formula; symmetry; method; result; expt.
PtAlGe; F-43m; DFT-r2SCAN; theoretical band gap 0.00 eV; -
LuAlO3; P63/mmc; r2SCAN shifted to the HSE06 gap; "refractive index at 589 nm (across c) 1.90; refractive index at 589 nm (along c) 1.85"; LuAlO3 (Pnma): refractive index 1.94 (298 K, Ce-activated)
V3Mn; R-3m; DFT-r2SCAN; "colour CIELAB (L*) 82; colour CIELAB (a*) 1; colour CIELAB (b*) 2; colour CIELAB (C*) 2"; -
CsNaTcI6; P312; DFT-HSE06; theoretical band gap 2.21 eV; -